Computed values

Al2Sc in Fd-3m, No. 227, Cl atom occupying a Sc lattice site by DFT-r2SCAN => point-defect relaxation volume from a 192-site supercell calculation 6.6 Å3, minimum interatomic distance between the defect atom and Sc 3.02 angstrom
zinc-blende Si0.5Ge0.5, Cu atom occupying a Si lattice site, ordered alloy, lowest-energy configuration for each charge state by DD-r2SCAN (remark: not checked against measurements) => trace of the relaxation volume tensor for q = -2, EF at the VBM -0.9 Å3, defect relaxation volume in charge state -2 at EF = E_CBM 4.4 Å3, lower bound over defect orientations of the formation energy change per unit tensile biaxial strain in the (001) plane, charge -2, Fermi level at VBM -65 meV/%, biaxial strain coefficient of the defect formation energy ((001) plane, tensile positive), highest value over all orientations, charge state -2, Fermi energy at the valence-band edge 42 meV/%, dE_f/dε for uniaxial stress ∥ [110] (ε > 0 in tension, q = -2, EF = E_VBM, min. over orientations) -32 meV/%, maximum strain derivative of the defect formation energy over orientations, uniaxial tension along [110], charge state -2, Fermi level at the VBM 20 meV/%